PBEsol on rescaled r²SCAN geometries predicts that a free-standing 1.18 nm thick (111) film of Al3Sc in Pm-3m (5 atomic layers, with 3.5 F atoms/nm² adsorbed in an ordered layer on the top face, 300 K, current along [1-21]) (remark: not checked against measurements) has a ballistic conductance per unit width of 4.53 G₀/nm, a ballistic conductance per unit cross-sectional area of 0.298 ×10¹⁵ S/m², a (G_bal/A)/(G_bal/A)_bulk of 0.527, a (σ/τ)/(σ/τ)_bulk at equal constant τ of 0.209 and a G_bal/G_bal,clean along the same crystal direction of 0.855.
r²SCAN predicts that a freestanding 0.45-nm-thick (100)-oriented thin film of RuAl in Pm-3m (3 atomic layers, both faces Al-terminated, 300 K, current along [011]) (remark: not checked against measurements; magnetic here, unlike the bulk, perhaps spuriously) has a ballistic conductance per unit width of 3.10 G₀/nm, a ballistic conductance per unit cross-sectional area of 0.536 ×10¹⁵ S/m², a (G_bal/A)/(G_bal/A)_bulk of 0.394, a (σ/τ)/(σ/τ)_bulk at equal constant τ of 0.367 and a majority-spin ballistic conductance fraction G_maj/(G_maj + G_min) of 74 %.
PBEsol on rescaled r²SCAN geometries predicts that a freestanding 0.4-nm-thick (100)-oriented thin film of Al in Fm-3m (2 atomic layers, 300 K, current along [011]) (remark: not checked against measurements) has a ballistic conductance per unit width of 8.49 G₀/nm, a ballistic conductance per unit cross-sectional area of 1.64 ×10¹⁵ S/m², a (G_bal/A)/(G_bal/A)_bulk of 1.12 and a (σ/τ)/(σ/τ)_bulk at equal constant τ of 0.977.
PBEsol + non-self-consistent spin-orbit coupling on rescaled r²SCAN geometries predicts that a freestanding 0.64-nm-thick (110)-oriented thin film of IrAl in Pm-3m (3 atomic layers, with 7.9 F atoms/nm² adsorbed in an ordered layer on the top face, 300 K, current along [001]) (remark: not checked against measurements) has a ballistic conductance per width G/W at -0.2 eV relative to the Fermi level of 6.15 G₀/nm, a ballistic conductance per width G/W at -0.1 eV relative to the Fermi level of 6.77 G₀/nm, a ballistic conductance per width G/W at +0.1 eV relative to the Fermi level of 6.47 G₀/nm and a ballistic conductance per width G/W at +0.2 eV relative to the Fermi level of 6.28 G₀/nm.
PBEsol on rescaled r²SCAN geometries predicts that a freestanding 0.18-nm-thick (111)-oriented thin film of Mo in Im-3m (2 atomic layers, 300 K, current along [1-21]) (remark: not checked against measurements) has a ballistic conductance per width G/W at -0.2 eV relative to the Fermi level of 0.0001 G₀/nm, a ballistic conductance per width G/W at -0.1 eV relative to the Fermi level of 0.000 G₀/nm, a ballistic conductance per width G/W at +0.1 eV relative to the Fermi level of 0.000 G₀/nm and a ballistic conductance per width G/W at +0.2 eV relative to the Fermi level of 0.0001 G₀/nm.
r²SCAN predicts that a freestanding 4.05-nm-thick (110)-oriented thin film of NiAl in Pm-3m (20 atomic layers, 300 K, current along [1-10]) (remark: not checked against measurements) has a ballistic conductance per unit width of 46.0 G₀/nm, a ballistic conductance per unit cross-sectional area of 0.881 ×10¹⁵ S/m², a (G_bal/A)/(G_bal/A)_bulk of 0.857 and a (σ/τ)/(σ/τ)_bulk at equal constant τ of 0.770.
PBEsol on rescaled r²SCAN geometries gives a freestanding 0.88-nm-thick (111)-oriented thin film of Rh in Fm-3m (4 atomic layers, 300 K, current along [10-1]) (remark: not checked against measurements) a ballistic conductance per unit width of 21.7 G₀/nm, a ballistic conductance per unit cross-sectional area of 1.92 ×10¹⁵ S/m², a (G_bal/A)/(G_bal/A)_bulk of 0.827 and a (σ/τ)/(σ/τ)_bulk at equal constant τ of 0.704.
r²SCAN gives a freestanding 1.83-nm-thick (100)-oriented thin film of Nb in Im-3m (11 atomic layers, 300 K, current along [011]) (remark: not checked against measurements) a ballistic conductance per width G/W at -0.2 eV relative to the Fermi level of 33.0 G₀/nm, a ballistic conductance per width G/W at -0.1 eV relative to the Fermi level of 30.8 G₀/nm, a ballistic conductance per width G/W at +0.1 eV relative to the Fermi level of 23.3 G₀/nm and a ballistic conductance per width G/W at +0.2 eV relative to the Fermi level of 20.5 G₀/nm.
RPBE on rescaled PBEsol geometries gives a freestanding 0.71-nm-thick (100)-oriented thin film of CoAl in Pm-3m (5 atomic layers, both faces Al-terminated, 300 K, current along [011]) (remark: not checked against measurements) a ballistic conductance per width G/W at -0.2 eV relative to the Fermi level of 6.70 G₀/nm, a ballistic conductance per width G/W at -0.1 eV relative to the Fermi level of 6.48 G₀/nm, a ballistic conductance per width G/W at +0.1 eV relative to the Fermi level of 8.01 G₀/nm and a ballistic conductance per width G/W at +0.2 eV relative to the Fermi level of 8.31 G₀/nm.
r²SCAN gives a freestanding 0.67-nm-thick (100)-oriented thin film of NbP in I41md (4 atomic layers, 300 K, current along [001]) (remark: not checked against measurements) a ballistic conductance per width G/W at -0.2 eV relative to the Fermi level of 1.50 G₀/nm, a ballistic conductance per width G/W at -0.1 eV relative to the Fermi level of 1.45 G₀/nm, a ballistic conductance per width G/W at +0.1 eV relative to the Fermi level of 2.93 G₀/nm and a ballistic conductance per width G/W at +0.2 eV relative to the Fermi level of 2.65 G₀/nm.
RPBE on rescaled r²SCAN geometries predicts that a freestanding 0.8-nm-thick (0001)-oriented thin film of MoP in P-6m2 (5 atomic layers, both faces Mo-terminated, with 5.5 N atoms/nm² adsorbed in an ordered layer on the top face, 300 K, current along [11-20]) (remark: not checked against measurements) has a ballistic conductance per unit width of 4.10 G₀/nm, a ballistic conductance per unit cross-sectional area of 0.397 ×10¹⁵ S/m², a (G_bal/A)/(G_bal/A)_bulk of 0.657 and a (σ/τ)/(σ/τ)_bulk at equal constant τ of 0.249.
r²SCAN gives a free-standing 0.65 nm thick (100) film of TiSi in Pnma (8 atomic layers, both faces Ti-terminated and cut 0.86 Å above the next Si layer, 300 K, current along [001]) (remark: not checked against measurements; very sensitive to the Fermi level) a ballistic conductance per unit width of 0.417 G₀/nm, a ballistic conductance per unit cross-sectional area of 0.0496 ×10¹⁵ S/m², a (G_bal/A)/(G_bal/A)_bulk of 0.214 and a (σ/τ)/(σ/τ)_bulk at equal constant τ of 0.0915.
RPBE on rescaled r²SCAN geometries predicts that a freestanding 0.75-nm-thick (110)-oriented thin film of CoSi2 in Fm-3m (4 atomic layers, with 5 N atoms/nm² adsorbed in an ordered layer on the top face, 300 K, current along [001]) (remark: not checked against measurements) has a ballistic conductance per unit width of 4.35 G₀/nm, a ballistic conductance per unit cross-sectional area of 0.443 ×10¹⁵ S/m², a (G_bal/A)/(G_bal/A)_bulk of 0.562, a (σ/τ)/(σ/τ)_bulk at equal constant τ of 0.228 and a G_bal/G_bal,clean along the same crystal direction of 0.682.
PBEsol on rescaled r²SCAN geometries gives a free-standing 1.13 nm thick (110) film of MoSi2 in I4/mmm (5 atomic layers, with 5.6 O atoms/nm² adsorbed in an ordered layer on the top face, 300 K, current along [1-10]) (remark: not checked against measurements) a ballistic conductance per unit width of 4.51 G₀/nm, a ballistic conductance per unit cross-sectional area of 0.309 ×10¹⁵ S/m², a (G_bal/A)/(G_bal/A)_bulk of 2.54, a (σ/τ)/(σ/τ)_bulk at equal constant τ of 1.55 and a G_bal/G_bal,clean along the same crystal direction of 0.760.
RPBE on rescaled r²SCAN geometries predicts that a freestanding 0.21-nm-thick (0001)-oriented thin film of Ru in P63/mmc (1 atomic layer, 300 K, current along [11-20]) (remark: not checked against measurements) has a ballistic conductance per unit width of 9.00 G₀/nm, a ballistic conductance per unit cross-sectional area of 3.24 ×10¹⁵ S/m², a (G_bal/A)/(G_bal/A)_bulk of 2.26, a (σ/τ)/(σ/τ)_bulk at equal constant τ of 2.71 and a majority-spin ballistic conductance fraction G_maj/(G_maj + G_min) of 39 %.
PBEsol on rescaled r²SCAN geometries gives a freestanding 0.45-nm-thick (112)-oriented thin film of TaAs in I41md (4 atomic layers, unlike faces with the top one Ta-terminated, 300 K, current along [1-10]) (remark: not checked against measurements) a ballistic conductance per width G/W at -0.2 eV relative to the Fermi level of 2.63 G₀/nm, a ballistic conductance per width G/W at -0.1 eV relative to the Fermi level of 1.28 G₀/nm, a ballistic conductance per width G/W at +0.1 eV relative to the Fermi level of 0.924 G₀/nm and a ballistic conductance per width G/W at +0.2 eV relative to the Fermi level of 1.75 G₀/nm.
PBEsol + non-self-consistent spin-orbit coupling on rescaled r²SCAN geometries gives a freestanding 0.9-nm-thick (110)-oriented thin film of W in Im-3m (4 atomic layers, 300 K, current along [1-1-1]) (remark: not checked against measurements) a ballistic conductance per width G/W at -0.2 eV relative to the Fermi level of 14.7 G₀/nm, a ballistic conductance per width G/W at -0.1 eV relative to the Fermi level of 14.9 G₀/nm, a ballistic conductance per width G/W at +0.1 eV relative to the Fermi level of 15.9 G₀/nm and a ballistic conductance per width G/W at +0.2 eV relative to the Fermi level of 15.7 G₀/nm.
PBEsol on rescaled r²SCAN geometries gives a freestanding 0.83-nm-thick (100)-oriented thin film of IrSi in Pnma (9 atomic layers, both faces Si-terminated and cut 1.00 Å above the next Ir layer, 300 K, current along [001]) (remark: not checked against measurements) a ballistic conductance per width G/W at -0.2 eV relative to the Fermi level of 7.41 G₀/nm, a ballistic conductance per width G/W at -0.1 eV relative to the Fermi level of 6.44 G₀/nm, a ballistic conductance per width G/W at +0.1 eV relative to the Fermi level of 6.53 G₀/nm and a ballistic conductance per width G/W at +0.2 eV relative to the Fermi level of 6.42 G₀/nm.
RPBE on rescaled r²SCAN geometries predicts that a freestanding 1.12-nm-thick (100)-oriented thin film of PtSi in Pnma (16 atomic layers, both faces Si-terminated and cut 0.96 Å above the next Pt layer, 300 K, current along [010]) (remark: not checked against measurements) has a ballistic conductance per unit width of 6.10 G₀/nm, a ballistic conductance per unit cross-sectional area of 0.416 ×10¹⁵ S/m², a (G_bal/A)/(G_bal/A)_bulk of 0.979 and a (σ/τ)/(σ/τ)_bulk at equal constant τ of 0.907.
PBEsol on rescaled r²SCAN geometries predicts that a freestanding 1.95-nm-thick (001)-oriented thin film of WSi2 in I4/mmm (15 atomic layers, both faces Si-terminated and cut 1.29 Å above the next W layer, 300 K, current along [010]) (remark: not checked against measurements) has a ballistic conductance per unit width of 6.57 G₀/nm, a ballistic conductance per unit cross-sectional area of 0.261 ×10¹⁵ S/m², a (G_bal/A)/(G_bal/A)_bulk of 1.92 and a (σ/τ)/(σ/τ)_bulk at equal constant τ of 1.39.
PBEsol on rescaled r²SCAN geometries predicts that a freestanding 0.48-nm-thick (111)-oriented thin film of Au in Fm-3m (2 atomic layers, 300 K, current along [10-1]) (remark: not checked against measurements) has a ballistic conductance per width G/W at -0.2 eV relative to the Fermi level of 5.72 G₀/nm, a ballistic conductance per width G/W at -0.1 eV relative to the Fermi level of 6.08 G₀/nm, a ballistic conductance per width G/W at +0.1 eV relative to the Fermi level of 6.28 G₀/nm and a ballistic conductance per width G/W at +0.2 eV relative to the Fermi level of 6.09 G₀/nm.
PBEsol on rescaled r²SCAN geometries gives a freestanding 1.1-nm-thick (100)-oriented thin film of CoSi in P213 (20 atomic layers, both faces Co/Si-terminated and cut 0.87 Å above the next Co/Si layer, with 5.2 O atoms/nm² adsorbed in an ordered layer on the top face, 300 K, current along the less conductive in-plane <100> axis) (remark: not checked against measurements) a ballistic conductance per unit width of 3.50 G₀/nm, a ballistic conductance per unit cross-sectional area of 0.247 ×10¹⁵ S/m², a (G_bal/A)/(G_bal/A)_bulk of 3.27, a (σ/τ)/(σ/τ)_bulk at equal constant τ of 2.12 and a majority-spin ballistic conductance fraction G_maj/(G_maj + G_min) of 43 %.
r²SCAN predicts that a freestanding 0.63-nm-thick (110)-oriented thin film of RhAl in Pm-3m (3 atomic layers, with 8 H atoms/nm² adsorbed in an ordered layer on the top face, 300 K, current along [001]) (remark: not checked against measurements) has a ballistic conductance per unit width of 6.16 G₀/nm, a ballistic conductance per unit cross-sectional area of 0.755 ×10¹⁵ S/m², a (G_bal/A)/(G_bal/A)_bulk of 1.61, a (σ/τ)/(σ/τ)_bulk at equal constant τ of 1.30 and a G_bal/G_bal,clean along the same crystal direction of 0.910.
RPBE on rescaled r²SCAN geometries predicts that a freestanding 0.76-nm-thick (110)-oriented thin film of Cu in Fm-3m (6 atomic layers, with 5.5 N atoms/nm² adsorbed in an ordered layer on the top face, 300 K, current along [1-10]) (remark: not checked against measurements) has a ballistic conductance per width G/W at -0.2 eV relative to the Fermi level of 5.87 G₀/nm, a ballistic conductance per width G/W at -0.1 eV relative to the Fermi level of 4.82 G₀/nm, a ballistic conductance per width G/W at +0.1 eV relative to the Fermi level of 4.57 G₀/nm and a ballistic conductance per width G/W at +0.2 eV relative to the Fermi level of 5.94 G₀/nm.
PBEsol on rescaled r²SCAN geometries gives a freestanding 0.21-nm-thick (001)-oriented thin film of TiSi2 in Fddd (with a the shortest axis and c the longest, 1 atomic layer, 300 K, current along [1-10]) (remark: not checked against measurements) a ballistic conductance per unit width of 3.61 G₀/nm, a ballistic conductance per unit cross-sectional area of 1.32 ×10¹⁵ S/m², a (G_bal/A)/(G_bal/A)_bulk of 2.11, a (σ/τ)/(σ/τ)_bulk at equal constant τ of 1.72 and a majority-spin ballistic conductance fraction G_maj/(G_maj + G_min) of 44 %.
r²SCAN predicts that a freestanding 1.35-nm-thick (100)-oriented thin film of Ir in Fm-3m (7 atomic layers, 300 K, current along [001]) (remark: not checked against measurements) has a ballistic conductance per width G/W at -0.2 eV relative to the Fermi level of 31.0 G₀/nm, a ballistic conductance per width G/W at -0.1 eV relative to the Fermi level of 31.0 G₀/nm, a ballistic conductance per width G/W at +0.1 eV relative to the Fermi level of 30.8 G₀/nm and a ballistic conductance per width G/W at +0.2 eV relative to the Fermi level of 31.7 G₀/nm.
RPBE on rescaled r²SCAN geometries predicts that a freestanding 1.24-nm-thick (111)-oriented thin film of NiSi2 in Fm-3m (12 atomic layers, both faces Si-terminated and cut 0.78 Å above the next Ni layer, with 8 Cl atoms/nm² adsorbed in an ordered layer on the top face, 300 K, current along [1-21]) (remark: not checked against measurements) has a ballistic conductance per unit width of 7.38 G₀/nm, a ballistic conductance per unit cross-sectional area of 0.452 ×10¹⁵ S/m², a (G_bal/A)/(G_bal/A)_bulk of 0.728, a (σ/τ)/(σ/τ)_bulk at equal constant τ of 0.631 and a G_bal/G_bal,clean along the same crystal direction of 0.819.
PBEsol + non-self-consistent spin-orbit coupling predicts that a freestanding 0.69-nm-thick (110)-oriented thin film of Pt in Fm-3m (5 atomic layers, 300 K, current along [1-10]) (remark: not checked against measurements) has a ballistic conductance per unit width of 13.0 G₀/nm, a ballistic conductance per unit cross-sectional area of 1.45 ×10¹⁵ S/m², a (G_bal/A)/(G_bal/A)_bulk of 0.825 and a (σ/τ)/(σ/τ)_bulk at equal constant τ of 0.616.
PBEsol on rescaled r²SCAN geometries predicts that a freestanding 0.23-nm-thick (112)-oriented thin film of Al3Ti in I4/mmm (D022 structure, 1 atomic layer, 300 K, current along [1-10]) (remark: not checked against measurements) has a ballistic conductance per unit width of 2.66 G₀/nm, a ballistic conductance per unit cross-sectional area of 0.904 ×10¹⁵ S/m², a (G_bal/A)/(G_bal/A)_bulk of 1.85, a (σ/τ)/(σ/τ)_bulk at equal constant τ of 1.88 and a majority-spin ballistic conductance fraction G_maj/(G_maj + G_min) of 42 %.
r²SCAN on rescaled PBEsol geometries gives a freestanding 0.79-nm-thick (0001)-oriented thin film of Co in P63/mmc (4 atomic layers, 300 K, current along [1-100]) (remark: not checked against measurements; a lower magnetic state may have been missed) a ballistic conductance per unit width of 10.3 G₀/nm, a ballistic conductance per unit cross-sectional area of 1.00 ×10¹⁵ S/m², a (G_bal/A)/(G_bal/A)_bulk of 0.973, a (σ/τ)/(σ/τ)_bulk at equal constant τ of 1.17 and a majority-spin ballistic conductance fraction G_maj/(G_maj + G_min) of 54 %.
r²SCAN predicts that a freestanding 0.84-nm-thick (001)-oriented thin film of NiSi in Pnma (12 atomic layers, both faces Si-terminated and cut 0.59 Å above the next Ni layer, with 5.9 O atoms/nm² adsorbed in an ordered layer on the top face, 300 K, current along [010]) (remark: not checked against measurements) has a ballistic conductance per width G/W at -0.2 eV relative to the Fermi level of 4.60 G₀/nm, a ballistic conductance per width G/W at -0.1 eV relative to the Fermi level of 4.85 G₀/nm, a ballistic conductance per width G/W at +0.1 eV relative to the Fermi level of 5.64 G₀/nm and a ballistic conductance per width G/W at +0.2 eV relative to the Fermi level of 5.91 G₀/nm.